First-principles data

At the r2SCAN+rVV10 level, the (101) surface plane of orthorhombic TaO(BO₃) (Imma, No. 74) shows an IP of 6.71 eV.
At the r2SCAN+rVV10 level, the (10-11) surface of TlBO2 (R-3c) shows an IP of 5.34 eV.
At the r2SCAN+U level, the orthorhombic Sr₃FeGaO₆ (100) surface (Cmmm, No. 65) shows an IP of 4.24 eV.
At the r2SCAN+U+rVV10 level, the (001) surface plane of triclinic Cu₃O₂(O₂) (P-1, No. 2) shows an IP of 5.00 eV.